Computed values

| Crystal | Symmetry | System | Method | Result |
|---|---|---|---|---|
| rutile (TiO2) | - | nickel replacing titanium (Ni_Ti) | DFT (r2SCAN) | minimum Ni–O interatomic distance in charge state +2 1.83 angstrom; nickel displacement from the lattice site in the +2 charge state 0.17 angstrom |
| hafnon (HfSiO4) | - | nickel replacing hafnium (Ni_Hf) | DFT (r2SCAN) | minimum Ni–O interatomic distance in charge state +2 1.83 angstrom; nickel displacement from the lattice site in the +2 charge state 0.48 angstrom; minimum Ni–O interatomic distance in charge state -1 2.00 angstrom; nickel displacement from the lattice site in the -1 charge state 0.20 angstrom; minimum Ni–O interatomic distance in charge state -2 2.07 angstrom; nickel displacement from the lattice site in the -2 charge state 0.34 angstrom |
| rhombohedral BaTiO3 | R3m | interstitial nickel (Ni_i) | DD-RSH-CAM | minimum Ni–O interatomic distance in charge state +4 1.78 angstrom; minimum Ni–O interatomic distance in charge state +3 1.79 angstrom; minimum Ni–O interatomic distance in charge state +2 1.86 angstrom; minimum Ni–O interatomic distance in charge state +1 2.01 angstrom; minimum Ni–O interatomic distance in charge state 0 2.01 angstrom |
| ZrSiO4 | I4_1/amd | nickel replacing silicon (Ni_Si) | DD-RSH-CAM | minimum Ni–O interatomic distance in charge state +1 1.72 angstrom; nickel displacement from the lattice site in the +1 charge state 0.26 angstrom; minimum Ni–O interatomic distance in charge state 0 1.75 angstrom; nickel displacement from the lattice site in the 0 charge state 0.19 angstrom; minimum Ni–O interatomic distance in charge state -1 1.79 angstrom; nickel displacement from the lattice site in the -1 charge state 0.00 angstrom |